Calculated properties

1. bixbyite Y2O3(111) ALD starting surface with 3.1 bridging hydroxyls (OH) per nm², reaction O-H* + WF6 → O-WF5* + HF (first ligand exchange), in-plane supercell area 1.94 nm²: ωB97M-V//r2SCAN+rVV10 (remark: not checked against measurements; a more strongly bound state lies off this path) binding energy before reaction (negative if bound) -3.32 eV
2. amorphous GaF3, ligand transfer F* + Hacac → acac* + HF, which hands acac to a top Ga atom (originally bonded to 5 F), 1.39 nm² cell: rev-vdW-DF2//r2SCAN+rVV10 (remark: not checked against measurements; one site of one small amorphous model) initial-state adsorption energy E_ads (negative values indicate binding) -1.38 eV, overall reaction energy for the lowest-energy surface structure found, separated reactants to separated products -0.84 eV
3. bare monoclinic WO3(001), reaction AlMe3 → AlMe2* + Me* (dissociative adsorption), in-plane supercell area 1.08 nm²: HSE06-D3(BJ)//r2SCAN+rVV10 (remark: not checked against measurements; charge probably enters the slab's conduction band, so it's sensitive to the k-mesh and method) binding energy before reaction (negative if bound) -1.12 eV
4. α-cristobalite SiO2(101) with 4.9 single silanols per nm², reaction O-BMe2* + O3 → O-BMe(OOOMe)* (oxidant's insertion; following O-H* + BMe3 → O-BMe2* + CH4; the grafted B is bonded to one O of the surface), 1.63 nm² cell: RPBE//r2SCAN+rVV10 (remark: not checked against measurements) binding energy before reaction (negative if bound) 0.18 eV, ΔE_rxn from the separated reactants to the product, at the most favourable site found -2.51 eV